Simulation summary

crystal	symmetry	case	functional	theoretical gap between filled and empty levels [eV]
Ag2CdSnS4	I-42m, #121	Bi-on-S substitution (Bi_S), sublattice concentration 1/16	RS-DDH	0.000
Ag2HgBr2I2	P2, #3	neutral interstitial Hg (Hg_i), simulation box of 28 atoms	HSE06	1.736
Hf3Au2Al	Fd-3m, #227	-	r2SCAN+SOC	0.000
ordered Cd0.5Zn0.5S0.375Se0.625	P3m1, #156	Ag-on-Cd substitution (Ag_Cd) (site 2 of 4), Ag doping level: 25%	WC	0.000